cubic scandia, hydrogen at an interstitial site paired with fluorine on the oxygen site, charge -1, C1 symmetry, local vibrational mode: the highest of 3 by r²SCAN → H→D isotope shift of the defect's harmonic vibrational frequency -400.0 cm^-1, harmonic H/D frequency ratio with the defect's H replaced by D 1.397
amorphous 1:3:2 indium-gallium-zinc oxide, O atom (bonded to 1 In, 1 Ga and 1 Zn; 3.53 Å from the defect) at an O vacancy holding one H (charge -1; as H on metal; the missing O was bonded to 2 Ga and 1 Zn; nearest metals Ga at 1.5 Å, Ga at 1.7 Å, Zn at 2.3 Å, Ga at 3.2 Å and Ga at 3.3 Å) by r²SCAN (remark: such values missed their lab check; a learned potential made the glass; metals trap two of the electrons, and in HSE06 such forms are almost never as stable as charge +1) → C_Q(¹⁷O) 4.95 MHz, asymmetry parameter of the nuclear quadrupole interaction 0.78
polar o-phase (Pca21) Hf$_{0.5}$Zr$_{0.5}$O$_{2}$ (011) film with 8 layers of metal ions and vacuum on both sides, polar axis c, Hf and Zr in alternate planes, with 1 × (O added as a peroxide) on each face per 37 Å² cell, faces named by its polarization as cut by r2SCAN+rVV10 (remark: not checked against measurements; the film left that phase as it relaxed, and what it became depends on the search; rough) → triplet energy relative to the singlet 3.7 eV
SiF$_{3}$–Ge(SiH$_{3}$)$_{3}$ + H2O (aqueous Si–Ge cleavage, SiGe cluster model), associative pathway in pure water, 3 extra explicit H2O by ωB97M-V/SMD//B3LYP-D4 (remark: this method missed its lab check) → E$_{elec}$(PC) rel. to isolated reactants -113.8 kJ mol⁻¹
amorphous In-Zn oxide (In:Zn = 2:1), Zn atom (bonded to 4 O; 2.73 Å from the defect) at interstitial H (charge -1; as H on metal; nearest metals Zn at 1.6 Å, Zn at 2.2 Å, Zn at 2.7 Å, In at 2.8 Å and Zn at 3.0 Å) by r²SCAN (remark: not checked against measurements; a learned potential made the glass; usually not the lowest form at this charge; includes a lasting rearrangement of the glass; without the cell's charged background, about 0.2 eV higher per unit of positive charge; with the core hole its sign may differ) → Zn 1s XPS binding energy shift (initial-state approximation) referenced to the mean of all Zn sites in the defect-free film -0.05 eV, ΔE$_{B}$(Zn 1s, initial state) with respect to the same site in the defect-free cell 0.03 eV
the reaction Ti(N(CH3)2)3* → Ti(N(CH3)2)2* + N(CH3)2* on Si/Ti-terminated Ti5Si3(0001) by optB88-vdW//rev-vdW-DF2 (remark: this method puts whole depositions too far uphill; the program warned about an electronic state) → energy of reaction with all species adsorbed separately -0.23 eV
ditungsten carbide (No. 162), hafnium on the tungsten site, element-rich limits at μ$_{i}$ = μ$_{i}$(pure element) or where a vacancy formation energy reaches zero, other compounds neglected by PBEsol on r2SCAN geometries (remark: not checked against measurements) → dissolution energy of Hf from bulk Hf (W-rich) -1.39 eV, dissolution energy of Hf from bulk Hf (C-rich) -1.49 eV
N(CH$_{3}$)$_{2}$ elimination from surface-bound Al(N(CH$_{3}$)$_{2}$)3Cl, giving adsorbed Al(N(CH$_{3}$)$_{2}$)2Cl and adsorbed N(CH$_{3}$)$_{2}$, on Al-terminated D023 ZrAl$_{3}$(110) by RPBE//rev-vdW-DF2 (remark: this method puts whole depositions too far uphill) → energy of reaction with all species adsorbed separately -1.41 eV
an intermediate of the gas-phase ligand exchange MoO2(acac)2 + SiH3N(CH3)2 → MoO2(N(CH3)2)(acac) + SiH3OC(CH3)(CHC(CH3)(O)), singlet, with both the old and the new bonds; acac: acetylacetonate by PBE0-D3(BJ)//ωB97X-D3(BJ) (ωB97X-V for some structures) (remark: not checked against measurements) → H(298 K) − ΣH(free reactants, 298 K) -5.4 kJ mol⁻¹
zinc oxide (No. 186), wurtzite, uniaxial tension along [10$\bar{1}$1], all other stress components relaxed by r²SCAN → σ$_{true}$ (tension, ε = 1%) 1.12 GPa, σ$_{true}$ (tension, ε = 2.5%) 2.83 GPa, σ$_{true}$ (tension, ε = 5%) 5.81 GPa, σ$_{true}$ (tension, ε = 7.5%) 9.05 GPa, σ$_{true}$ (tension, ε = 10%) 12.4 GPa, σ$_{true}$ (tension, ε = 12.5%) 15.7 GPa
α-quartz silica (No. 154), sodium at an interstitial site paired with nitrogen on the oxygen site, charge +1, spin 1/2, about C1 symmetry, nucleus: O with 2 Si at 1.61 Å, 2.67 Å from the atom with the most spin by HSE06 → principal component of A(¹⁷O) with the smallest absolute value -6.82 MHz, ¹⁷O A-tensor eigenvalue of intermediate magnitude -7.03 MHz, largest-magnitude principal value of the ¹⁷O hyperfine tensor -20.4 MHz, core-polarization contribution to the ¹⁷O isotropic hyperfine coupling constant 3.27 MHz
4H-SiC(000$\bar{1}$) with one H per top C atom, after an uptake of 1.0 HF nm⁻², simulation cell with a 0.98 nm² cross-section parallel to the surface by rev-vdW-DF2//r2SCAN+rVV10 (remark: a rebuilt layer, which a real surface needn't reach; on the hexagonally stacked one of this polytype's two terraces; r2SCAN+rVV10 missed its lab check on level shifts) → shift of the vacuum level from the unmodified surface, relative to the potential deep in the slab 0.51 eV
SnO$_{2}$(110) (rutile, initially clean) following 1:2 O-to-Br exchange of 0.8 O/nm², reaction O(surface) + 2 HBr(g) → 2 Br(surface) + H2O(g), simulation cell with a 1.29 nm² cross-section parallel to the surface by HSE06//r2SCAN+rVV10 (remark: not checked against measurements; sensitive to the slab's thickness) → integral reaction energy at this coverage, averaged from zero coverage -2.19 eV
amorphous Si$_{3}$N$_{4}$ with surface concentrations [F] = 4.3 nm⁻² and [NH] = 4.3 nm⁻², etch step (*N)SiF3 + H(g) → *N• + SiHF3(g) (H• breaking the last Si-N back bond, from the Si side; once the site has reacted with 2 HF), r(Si–F) 1.57, 1.58 and 1.58 Å, r(Si–N) 1.67 Å in the initial state, scission of the 1.67 Å bond, 1.16 nm² cell by HSE06-D3(BJ)//r2SCAN+rVV10 (remark: this method missed its lab check on barriers; any barrier to the etchant's arrival is left out; its edge-sharing tetrahedra may be unusually reactive; no saddle was found; one patch of a glass that a learned potential made; one site of one small amorphous model; semilocal DFT tends to lower or remove radicals' barriers; the surface is metastable, as it has a lower form) → barrier height ΔE‡ above the adsorbed pre-reaction complex 1.36 eV, overall E$_{a}$ (max. rise from any state to a later one, incl. desorption) 1.36 eV
diamond cubic Si (Fd-3m), Sn on Si's site next to interstitial Cu, net spin 0 μB at charge +1 and 1 μB at charge 0 by r²SCAN (remark: depends on the cell's size; such values missed their lab check) → emission FWHM at 0 K for electron capture in charge state +1 0.04 eV, full width at half maximum of the emission band at 0 K for hole capture at charge 0 0.04 eV
Mg on Ga's site with added H near the interface of pseudomorphic Al0.25Ga0.75N on GaN(0001), 4.0 Å into the Al0.25Ga0.75N from interface 1, the Ga face, (0001), of GaN against Al0.25Ga0.75N by r²SCAN (remark: one site in one model; this method missed its lab check) → N-H bond distance, charge state 0 1.026 Å, ω$_{e}$ of the N-H stretch, charge state 0 3310 cm^-1, anharmonic ν̃(N–H) stretch, charge state 0 3139 cm^-1, harmonic N–²H stretching frequency, charge state 0 2419 cm^-1, anharmonic N-D LVM wavenumber, q = 0 2327 cm^-1
Cl$_{2}$ on a-HfO$_{2}$ with 6.7 F per nm², adsorbed as the whole molecule, 0.84 per square nanometre by HSE06-D3//r2SCAN+rVV10 (remark: not checked against measurements; one small patch, and a learned potential made the glass; the surface is metastable, as it has a lower form) → adsorption energy (negative if bound) -0.62 eV
beta-gallium(III) oxide, vacant oxygen site paired with carbon on the oxygen site, O sites with 3 Ga ligands, mean bond length 1.91 Å, and 4 Ga ligands, mean bond length 2.01 Å, net spin moment 1 μB when the charge is +1 and 0 μB when it is 0, metastable geometry at charge 0 by r2SCAN + one-dimensional multiphonon theory with HSE06 coupling (remark: one charge is never the lowest (negative U); a lower electronic state was found; other routes probably dominate; such values missed their lab check badly, and real capture can be far faster) → electron trapping cross-section at 300 K, direct multiphonon mechanism, trap charge +1 before capture 7.8e-19 cm²
the intermediate in the aqueous cleavage of the Ge-H bond of GeH2(SiH3)-H (a cluster model of SiGe) by OH⁻ with N(CH3)4⁺, 3 further explicit waters, etchant at 1 mol/L, its parts already together, direct path with no adduct; at this point: with the bond broken and a new group on the center by ωB97M-V/SMD//B3LYP-D4 → IAO atomic charge at the Ge centre 0.64 e, net atomic charge of the leaving H from IAO population analysis -0.60 e, Wiberg bond order (WBO) of the new germanium–oxygen bond 0.75
gaseous TaO, name: tantalum monoxide by G0W0@ωB97X-D3(BJ)//ωB97X-D3(BJ) (remark: not checked against measurements) → binding energy of occupied level 1 counted down from the HOMO, degenerate levels counted once 7.7 eV, binding energy of occupied level 2 counted down from the HOMO, degenerate levels counted once 8.2 eV, binding energy of occupied level 3 counted down from the HOMO, degenerate levels counted once 8.4 eV, binding energy of occupied level 4 counted down from the HOMO, degenerate levels counted once 12.7 eV, binding energy of occupied level 5 counted down from the HOMO, degenerate levels counted once 12.9 eV, binding energy of occupied level 6 counted down from the HOMO, degenerate levels counted once 27.7 eV
Nb (Im-3m), interstitial Cl, most stable site, Cl next to 6 Nb, Cl taken from Cl2 gas by RPBE on rescaled r2SCAN geometries (remark: not checked against measurements) → E$_{sol}$ (no ZPE) 1.41 eV, ΔE$_{sol}$ (with r2SCAN ZPE correction) 1.46 eV
amorphous In-Zn mixed oxide with a molar In-to-Zn ratio of 5:1, 10 non-hydroxyl O atoms (those within 4 Å of the defect) at interstitial H (charge -1; as a hydroxyl; nearest metals In at 2.6 Å, In at 2.6 Å, In at 2.7 Å, Zn at 2.9 Å and In at 2.9 Å) by r²SCAN (remark: not checked against measurements; a learned potential made the glass; it may ionize in a larger cell; metals trap two of the electrons, and in HSE06 such forms are almost never as stable as charge +1; includes a lasting rearrangement of the glass; without the cell's charged background, about 0.2 eV higher per unit of positive charge) → mean initial-state O 1s core-level shift (CLS) in binding energy vs. the same atoms without the defect 0.05 eV
a free-standing (010) film of 6 cation layers cut from polar orthorhombic (Pca21) HfO2, polar axis c, 2×1 cell, bare, doped with 1 Al for Hf and 1 interstitial H per 53 Å² cell, dopants in the second cation layer at the face with the higher vacuum level before doping by one-shot HSE06 on r2SCAN+rVV10 orbitals and geometries (remark: the same calculation in r2SCAN+rVV10 missed its lab check) → ΔE$_{seg}$ vs. mid-slab site (< 0 if segregation is favored) -0.973 eV per Al
antimony-doped cubic SrTiO$_{3}$ (space group Pm-3m), 6.25% Ti-site substitution, 1.0×10²¹ cm⁻³, regularly spaced neutral dopants, constrained to the pristine r2SCAN cell, no SO coupling by LAK on r2SCAN geometries (remark: not checked against measurements; forms that distort the whole host were lower) → Fermi energy E$_{F}$ above the conduction-band minimum (CBM) 0.148 eV
formation of 2 OH* from H$_{2}$O$_{2}$* on Rh(111) at a precoverage of 9.9 CO nm⁻², 1.01 nm² of surface per periodic cell by harmonic transition-state theory on optB88-vdW//rev-vdW-DF2 (remark: the same calculation in rev-vdW-DF2 missed its lab check on clean surfaces' barriers) → log10 k$_{f}$(200 °C) in s⁻¹ 10.9, log10 k$_{f}$(300 °C) in s⁻¹ 11.2, log10 k$_{f}$(400 °C) in s⁻¹ 11.3, log10 of the site-normalized backward rate constant in s⁻¹ at unit coverages, 300 °C -8.5
gas-phase dissociative electron attachment e⁻ + TePhCl → TeCl⁻ + Ph by PBE0-D3(BJ)//ωB97X-D3(BJ) (remark: not checked against measurements) → 0 K thermochemical threshold energy 0.41 eV
Si$_{2}$N$_{2}$O (amorphous, surface groups per nm²: 1.7 NH$_{2}$, 3.4 OH, 3.4 NH), etch step (*NH)2(*O)Si(OH) + HF(g) + H2O(g) → (*NH)2(*O)SiF + H2O(g) + H2O(g) (HF replacing OH, with H2O as the proton's relay), at the silicon atom that originally has 1.62 and 1.66 Å Si-O bonds and 1.70 and 1.73 Å Si-N bonds, losing the 1.62 Å bond, 1.18 nm² per cell by rev-vdW-DF2//r2SCAN+rVV10 (remark: r2SCAN+rVV10 missed its lab check on barriers; a higher saddle may lie on the way; its edge-sharing tetrahedra may be unusually reactive; one patch of a glass that a learned potential made; one site of one small amorphous model; the saddle may be that of another motion; the surface is metastable, as it has a lower form) → barrier height ΔE‡ above the adsorbed pre-reaction complex 1.26 eV, transition-state energy relative to the separated reactants -0.32 eV, backward barrier from the surface-bound products 0.65 eV, overall E$_{a}$ (max. rise from any state to a later one, incl. desorption) 1.34 eV
gaseous Pt(CO)3(CNMe), name: tricarbonyl(methyl isocyanide)platinum by ωB97M-V without VV10//ωB97X-D3(BJ) (remark: not checked against measurements) → average static electronic dipole polarizability 17.7 Å^3
NbAl3 (I4/mmm), Ir on Al's site, the lowest of the inequivalent sites by PBEsol on r2SCAN geometries (remark: not checked against measurements) → heat of solution of iridium (references: bulk Ir and bulk Al) 0.16 eV
amorphous Ga-Zn mixed oxide with a molar Ga-to-Zn ratio of 5:1, Ga atom (bonded to 4 O; 3.69 Å from the defect) at interstitial H (charge -1; as a hydroxyl; nearest metals Ga at 2.5 Å, Ga at 2.8 Å, Ga at 2.8 Å, Ga at 2.8 Å and Zn at 3.2 Å) by HSE06 on r2SCAN geometries (remark: such values missed their lab check; a learned potential made the glass; metals trap two of the electrons) → NQCC C_Q for Ga-71 27.3 MHz
reaction Sc(Me-amd)3* → Sc(Me-amd)2* + Me-amd* on Al/Sc-terminated Al3Sc(111) precovered with 3.4 C2H5 per nm², 2.03 nm² cell, Me-amd: N,N'-dimethylacetamidinate by harmonic transition-state theory on rev-vdW-DF2 (remark: this method missed its lab check on clean surfaces' barriers; the saddle has no imaginary mode on a rigid slab; may be too fast, as any rise to the separated fragments isn't counted) → log10 k$_{f}$(200 °C) in s⁻¹ 5.9, log10 k$_{f}$(300 °C) in s⁻¹ 6.8, log10 k$_{f}$(400 °C) in s⁻¹ 7.4, log10 of the probability of reaction per impinging gas molecule at 300 °C, provided the layer does not block it -4.8
monoclinic zirconium dioxide (No. 14), carbon at an interstitial site, overall spin moment 1 μB when the defect charge is -3, 0 μB when it is -4, metastable arrangement when it is -3 by DD-r2SCAN (remark: one charge is never the lowest (negative U); the same atoms are lower as another defect; such values missed their lab check) → lattice relaxation energy in charge state -3, starting from the relaxed structure of charge state -4 1.31 eV, Huang–Rhys factor for lattice relaxation after the charge-state change -4 → -3, evaluated in charge state -3 53, effective vibrational quantum ħΩ at charge -3 along the generalized coordinate Q between charge states -3 and -4 21 meV, lattice relaxation energy in charge state -4, starting from the relaxed structure of charge state -3 1.36 eV, Huang–Rhys factor for lattice relaxation after the charge-state change -3 → -4, evaluated in charge state -4 50, effective vibrational quantum ħΩ at charge -4 along the generalized coordinate Q between charge states -3 and -4 23 meV